Calculated properties

CH₃OH* dissociation into CH₃* and OH* on the Si/Ti-terminated Ti₅Si₃(0001) surface / optB88-vdW//rev-vdW-DF2 (remark: the same calculation in rev-vdW-DF2 missed its lab check; the program warned about an electronic state) / energy barrier for the surface reaction from the adsorbed initial state 0.69 eV / apparent activation barrier, referenced to the gas-phase reactant -0.41 eV
reconstructed F-terminated amorphous Al₂O₃, one impact of a neutral 35 eV Ar atom, incident at 0° to the surface normal, trajectory 1.32 Å from F (height 0.7 Å above the top) and 1.45 Å from Al (depth 0.5 Å below the top), 0 K slab / r2SCAN molecular dynamics (remark: not checked against measurements; one trajectory, not a mean; a learned potential made the glass) / number of lost slab bonds between the atoms that remain, after relaxing 3 / number of bonds formed in the slab between the remaining atoms after relaxation 4
a-In–Ga–Zn–O with cation ratio In:Ga:Zn = 1:4:1, Ga atom (bonded to 4 O; 2.94 Å from the defect) at an O vacancy holding two H (charge 0; as two H on metals; the missing O was bonded to 1 In, 1 Ga and 2 Zn; nearest metals Zn at 1.9 Å, Zn at 2.0 Å, In at 2.2 Å, Ga at 2.3 Å and Ga at 3.6 Å) / LAK on r2SCAN geometries (remark: such values missed their lab check; a learned potential made the glass; includes a lasting rearrangement of the glass; the sign means little, as η is near 1) / nuclear quadrupole coupling constant C_Q of ⁷¹Ga -19.3 MHz
diamond-cubic Ge [Fd3̄m, #227], (V_Ge–P_Ge) defect complex, at the measured lattice, charge -2, spin 1/2, about Cs symmetry, nucleus: Ge with 4 Ge at 2.45 to 2.46 Å, 4.32 Å from the atom with the most spin, mean of 2 alike / HSE06 hybrid DFT (remark: probably depends on the cell's size; sensitive to the k-mesh; the isotropic part lacks core polarization) / germanium-73 hyperfine tensor eigenvalue closest to zero -3.30 MHz / ⁷³Ge A-tensor principal component (second largest in magnitude) -3.37 MHz / principal component of A(⁷³Ge) with the largest absolute value -6.38 MHz
low quartz (SiO₂), (Cuᵢ–B_Si) defect complex, charge 0, atom: Cu with 4 O at 2.00 to 2.41 Å and 1 B at 2.59 Å, part of the defect / HSE06 ΔSCF on r2SCAN geometries (remark: such values missed their lab check, which had only other elements) / Cu 2p core-level binding energy shift relative to interstitial Cu in charge state +1 -1.62 eV
the reaction SiH3Cl* → SiH3* + Cl* on Si-terminated C54-TiSi2(111) precovered with 10.3 CH3 per nm², 1.36 nm² cell / harmonic transition-state theory on optB88-vdW//rev-vdW-DF2 (remark: the same calculation in rev-vdW-DF2 missed its lab check on clean surfaces' barriers; the layer has a lower arrangement that the search missed; the surface itself rearranges; counts from the reactant's rearranged layer; the top may be too high, as its layer is in a higher form than the reactant's; may include a further rebuilding of the surface; the barrier may be too low, as DFT didn't follow the whole path) / base-10 logarithm of the reaction probability per incident gas molecule at 300 °C, if not blocked by the layer -24.6
ferroelectric Pca2_1 Hf₀.₅Zr₀.₅O₂(001) film sandwiched between Pd(110) electrodes under short-circuit conditions, 8 cation planes thick, ordered alloy, fcc Pd strained to fit the film, abrupt single-domain model, polarization counted from cubic fluorite, polarized from bottom to top, with one O moved from the film's outermost layer into the electrode at the top interface, one per 79 Å², neutral cell / r2SCAN+rVV10 (remark: not checked against measurements; an electrode reconstructed; the defect may be spread over several sites) / Bader electron transfer ΔN (defect → bottom-electrode atoms) 0.09 / number of electrons donated by the defect to the top electrode's own atoms (Bader analysis) -0.19 / q_Bader of the moved O -0.84 e / moved O depth into the electrode from its first metal plane 0.88 Å
hydroxylated monoclinic HfO2(-111), with 2.3 terminal OH and 2.3 bridging OH per nm², reaction O-Hf(OtBu)3* + H2O → O-Hf(OH)(OtBu)2* + tBuOH (co-reactant's ligand exchange; following O-H* + Hf(OtBu)4 → O-Hf(OtBu)3* + tBuOH; the grafted Hf is bonded to two O of the surface), 1.31 nm² cell / rev-vdW-DF2//r2SCAN+rVV10 (remark: r2SCAN+rVV10 missed its lab check on barriers; a higher saddle may lie on the way; the barrier may be largely the molecule's release from another site; the saddle may be that of another motion) / forward reaction barrier from the adsorbed state 1.31 eV / saddle-point energy relative to the separated reactants 0.12 eV / barrier for the back reaction of the adsorbed products 1.47 eV
m-ZrO₂, (C_O–Al_Zr) defect complex, charge +2, spin 1/2, on the O site with 3 Zr at a mean 2.09 Å, about C1 symmetry, nucleus: Zr with 6 O at 2.02 to 2.29 Å and 1 C at 2.63 Å, 2.63 Å from the atom with the most spin / r2SCAN on HSE06 geometries (remark: the isotropic part lacks core polarization; in a test radical the isotropic part was over 25% off the all-electron value) / b(⁹¹Zr) (axial hf coupling, A∥ = a + 2b) -7.64 MHz
amorphous In-Ga-Zn oxide (In:Ga:Zn = 1:1:4), Zn atom (bonded to 4 O; 3.91 Å from the defect) at an O vacancy with one H 2.9 Å away (charge -1; as H on metal; the missing O was bonded to 4 Zn; the metals nearest to the vacant site are Zn at 1.1 Å, Zn at 1.6 Å, Zn at 2.2 Å, Zn at 3.2 Å and Zn at 3.3 Å) / r2SCAN meta-GGA (remark: not checked against measurements; a learned potential made the glass; metals trap two of the electrons, and in HSE06 such forms are almost never as stable as charge +1; includes a lasting rearrangement of the glass; without the cell's charged background, about 0.2 eV higher per unit of positive charge; with the core hole its sign may differ) / initial-state Zn 1s core-level binding energy shift relative to the Zn average in the defect-free film -0.21 eV / initial-state Zn 1s core-level binding energy shift relative to the same atom in the defect-free structure -0.17 eV
hydroxylated (0001) surface of hexagonal La₂O₃ with 10.0 OH groups per nm², surface O atom (bonded to 3 La, and to Zr of the adsorbate; 0.1 Å below the adsorbate-free surface's top heavy atom) beside the adsorbed product of the step O-H* + O-Zr(C5H5)(NMe2)2* → (O)2Zr(C5H5)(NMe2)* + HNMe2 (earlier: ZrCp(NMe2)3 binds at O-H and loses NMe2 as HNMe2), 0.83 nm⁻² coverage / HSE06 ΔSCF on r2SCAN+rVV10 geometries (remark: its lab check passed, but had no case like this; one of several forms of this termination; the surface is metastable, as it has a lower form; the product may have lower forms; a little less sure, as it converged slowly) / O 1s binding energy (referenced to the vacuum level of the adsorbate-free surface, calibrated to one measured line) 532.56 eV
C on O's site with added F near the interface of amorphous SiO₂ on amorphous InGaZnO₄ (model 2), z = 1.9 Å into amorphous InGaZnO₄, with z = 0 at interface 1 / HISS (remark: one site in one model; one charge is only metastable; the glass itself may hold the carrier; includes a wider rearrangement of the stack; an unsure charge correction; its depth differs with its charge; the same calculation in HSE06 missed its lab check) / (+5/+3) charge transition level above the VBM of amorphous InGaZnO₄ 4.37 eV / (+5/+1) charge transition level above the VBM of amorphous InGaZnO₄ 3.83 eV
B1-phase ZnO with Na occupying 4.17% and Ga occupying 4.17% of cation sites, no applied stress, one SQS realization with cell contents Zn₄₄Na₂Ga₂O₄₈ / HSE06 on r2SCAN+rVV10 geometries (remark: this method missed its lab check) / calculated bandgap energy (counting any defect levels) 2.74 eV
H₁ on bare anatase TiO₂(101) / transition-state theory on PBEsol with r2SCAN+rVV10's prefactor (remark: the same calculation in r2SCAN+rVV10 missed its lab check on barriers) / Γ_hop per path in the second easiest direction at 25 °C 8.2e-05 s⁻¹ / Γ_hop per path in the second easiest direction at 100 °C 0.23 s⁻¹ / Γ_hop per path in the second easiest direction at 250 °C 1900 s⁻¹ / Γ_hop per path in the second easiest direction at 400 °C 290000 s⁻¹
interstitial H near the interface of Al2O3 on In0.5Ga0.5As(110), 8.0 Å into the In0.5Ga0.5As from interface 2, the lower (110) face of In0.5Ga0.5As against Al2O3, bonded to 1 As at charge +1, bonded to 1 Ga at charge -1 / HSE06 hybrid DFT (remark: one site in one model; a metastable level; this method missed its lab check; includes rebonding) / ΔQ (0/-1) 14.9 amu^½ Å
gallium vacancy in the vicinity of the interface between a pseudomorphic Al₀.₅Ga₀.₅N layer and GaN(0001), interface 2: N-polar GaN(0001̄) in contact with Al₀.₅Ga₀.₅N, site 3.5 Å into Al₀.₅Ga₀.₅N with 4 N neighbours / HSE06 hybrid DFT (remark: one site in one model; the defect moves or rebonds away from this site) / total spin magnetisation in charge state +2 1 μ_B / shortest N-N distance across the vacancy in charge state +2 1.42 Å / maximum Hirshfeld spin moment on a single atom (N), charge state +2 0.58 μ_B
reaction ScCp2* → Sc(Cp)* + (Cp)* on Sc/Si-terminated ScSi(010) (axes c < a < b) / rev-vdW-DF2 (remark: this method missed its lab check; DFT didn't follow the whole path) / energy barrier for the surface reaction from the adsorbed initial state 1.25 eV
amorphous In-Zn-O with In:Zn = 2:1, Zn atom (bonded to 5 O; to 4 O without the defect; 3.90 Å from the defect) at an O vacancy (charge +2; the missing O was bonded to 4 In; nearest metals In at 2.4 Å, In at 2.4 Å, In at 2.7 Å, In at 2.9 Å and Zn at 3.6 Å) / LAK on r2SCAN geometries (remark: such values missed their lab check; a learned potential made the glass) / C_Q(⁶⁷Zn) -26.5 MHz
gaseous Al(iPr)2, name: diisopropylaluminium / binary-encounter-Bethe (BEB) theory on G0W0 levels//ωB97X-D3(BJ) (remark: not checked against measurements) / total electron impact ionisation cross-section at 50 eV 21.6 Å² / total electron impact ionisation cross-section at 70 eV 22.2 Å² / total electron impact ionisation cross-section at 100 eV 21.1 Å² / total electron impact ionisation cross-section at 200 eV 16.2 Å² / total electron impact ionisation cross-section at 500 eV 9.25 Å² / total electron impact ionisation cross-section at 1000 eV 5.55 Å²
zinc blende GaAs [F4̄3m, #216], (Si_Ga–Mg_Ga) defect complex, charge 0, atom: As with 1 Si at 2.35 Å, 2 Ga at 2.46 Å and 1 Mg at 2.57 Å, 2.4 Å from the defect / r2SCAN meta-GGA / QTAIM atomic charge of As in the ground state -1.01 e / defect-induced change in the Bader charge on arsenic -0.34 e
the reaction Ir(EtCp)(cod)* → Ir(cyclo[C(CHCH3)CHCHCHCH])(cod)* + H* on Ir(211) precovered with 7.7 O per nm², 1.82 nm² cell, cod: 1,5-cyclooctadiene / harmonic transition-state theory on rev-vdW-DF2 (remark: this method missed its lab check on clean surfaces' barriers; may be too fast, as any rise to the separated fragments isn't counted) / log10(kf/s⁻¹) at 200 °C 0.7 / log10(kf/s⁻¹) at 300 °C 2.8 / log10(kf/s⁻¹) at 400 °C 4.3
4H-SiC [P63mc], Cl on C's site, 4H polytype, hexagonal (h) C site, neutral, 1 unpaired electron, 1e20 defects/cm³, averaged over directions / r2SCAN + T-matrix and Boltzmann transport (remark: this method missed its lab check; leaves out scattering by the defect's spin or reorientation) / lattice thermal conductivity at 300 K with defect scattering from the mass difference only 322 W/m-K / κ_lat at 300 K with the defect modeled as a pure force-constant perturbation 244 W/m-K
gas-phase protolysis Ru(dmpd)2 + HI → Ru(dmpd)I + Hdmpd, Hdmpd: 2,4-dimethyl-1,3-pentadiene, dmpd: 2,4-dimethylpentadienyl / ωB97M-V//ωB97X-D3(BJ) (remark: this method missed its lab check on activation energies) / relative enthalpy ΔH of the singlet TS in step 2 of 2 at 298 K (separated reactants as zero) 9.8 kJ/mol
Si2N2O [Cmc21], N on O's site, net spin 2 μB at charge +1 and 1 μB at charge 0, in a metastable form at charge 0 / r2SCAN meta-GGA (remark: one charge would lose its carrier to a band; such values missed their lab check) / Franck–Condon energy EFC in final charge state 0, from the ground-state geometry of initial charge state +1 0.66 eV
interstitial H near the Al₂SiO₅/GaN(0001) interface, 3.9 Å into GaN, measured from its Ga-face (0001) junction with Al₂SiO₅ (interface 1), N coordination 1 at defect charge +1, Ga coordination 3 at defect charge -1 / HSE06 hybrid DFT (remark: one site in one model; a metastable level; the H stays a proton, with its electrons on the stack's own atoms; its depth differs with its charge; this method missed its lab check) / thermodynamic charge transition level ε(0/-1) referenced to the GaN valence band maximum 2.16 eV / thermodynamic transition level (0/-1), energy below the conduction band edge of GaN 1.05 eV / (0/-1) charge transition level above the VBM of amorphous Al₂SiO₅ 2.94 eV / EC − Et (0/-1, a-Al₂SiO₅) 2.77 eV
Al at the Σ3 STGB (boundary plane (111), tilt axis [11̄0]) in bcc W, on W sites, solute coverage 2.87 atoms/nm² / LAK + Landauer transport (remark: the same calculation in r2SCAN missed its lab check on pure metals' clean boundaries; the functionals differ widely on the added resistance; may not be converged) / solute-induced increase in specific grain boundary resistance 0.66 fΩ m² / RA 2.33 fΩ m² / mean electron reflection probability 63.2 % / area-normalised Landauer conductance, G/A 0.2711 ×10¹⁵ S/m²
2H-WS2 [P63/mmc], N on S's site next to a vacancy of W, 2H polytype, at the measured lattice, charge 0, Cs symmetry, local vibrational mode: the highest of 2 / r2SCAN meta-GGA / harmonic wavenumber shift Δν for ¹⁵N-for-¹⁴N substitution at the defect's nitrogen atom -18.2 cm-1 / harmonic isotope shift for ³²S → ³⁴S at an S atom 1.81 Å from the defect's N -3.3 cm-1
ordered Hf₀.₅Zr₀.₅O₂ [P2₁, #4], Sc_Hf, chemically ordered alloy / r2SCAN with HSE06 band edges (remark: this method missed its lab check) / highest stable defect charge state 1 e / lowest thermodynamically stable charge state -1 e
a-In–Ga–Zn–O with cation ratio In:Ga:Zn = 3:2:1, O atom (neighbours Ga at 1.88 Å (which has 4 O), In at 2.14 Å (6 O), In at 2.23 Å (5 O), Ga at 2.24 Å (5 O)), no defects, quench #2, broadening = 1 eV, energy calibrated to expt. ZnO peak / r2SCAN with a full core hole (remark: not checked against measurements; a learned potential made the glass) / O K-edge σ_abs at peak 1 of 3 1.35 Mb / absolute height of the 2nd of 3 peaks in the oxygen K-edge absorption spectrum 0.80 Mb / O K-edge XANES intensity at the top of peak 3 of 3 (as a cross section) 0.43 Mb
aluminum-doped 4H-SiC (P6_3mc) with [Al_C] = 3.8×10²⁰ cm⁻³ (0.781% of that sublattice), neutral dopant in a periodic supercell, quasi-cubic site with 4 Si neighbors, undoped r2SCAN lattice parameters, 3m site symmetry, without SOC / TASK on r2SCAN geometries (remark: not checked against measurements; another form is close in energy, and other methods may prefer it) / calculated average minority-spin in-gap impurity band energy relative to the VBM 1.30 eV / calculated lower edge of the spin-down (minority) in-gap impurity band relative to EV 1.07 eV / calculated in-gap IB maximum, E_max − Ev (minority spin) 1.62 eV / minority-spin (↓) in-gap IB filling 67 % / in-gap IB weight on Al (minority spin, ↓) 20 % / proportion of the impurity-induced minority-spin gap states on the aluminum atom's nearest neighbours 31 %
β-Ga₂O₃, (N_O–Li_Ga) defect complex, charge 0, spin 1/2, on the O site with 3 Ga at a mean 1.91 Å and the Ga site with 6 O at a mean 2.00 Å, about C1 symmetry, nucleus: N with 1 O at 1.36 Å and 2 Ga at 1.94 to 2.11 Å, part of the defect and with the most spin / DD-PBE0 on HSE06 geometries / a_iso(¹⁴N) 37.8 MHz / nitrogen-14 anisotropic hyperfine parameter (A∥ − a)/2 38.2 MHz / e²Qq/h (¹⁴N) -5.22 MHz / site spin magnetisation (Voronoi-cell integration) 0.725 electrons
bixbyite Y₂O₃, (N_O–Al_Y) defect complex, charge +2, spin 1/2, on the Y site with 6 O at a mean 2.28 Å, about C1 symmetry, nucleus: O with 1 Al at 1.81 Å and 3 Y at 2.30 to 2.45 Å, 2.73 Å from the atom with the most spin / HSE06 hybrid DFT / ¹⁷O A-tensor eigenvalue of smallest magnitude -1.56 MHz / intermediate-magnitude principal value of the ¹⁷O hyperfine tensor -1.80 MHz / ¹⁷O A-tensor eigenvalue of largest magnitude -8.60 MHz / core-polarization contribution to the ¹⁷O isotropic hyperfine coupling constant 1.67 MHz